Sn_4 cluster on Si(100)-(2×1) with H on both dimer atoms, one apiece, lowest total energy among the structures sampled, no cluster-surface reaction by rev-vdW-DF2 (remark: the same calculation in r2SCAN+rVV10 missed its lab check; rests on an intact structure that is metastable against reacting with the surface) -> E_2 + E_2 − E_N (adsorbed clusters, N the total number of atoms) 1.94 eV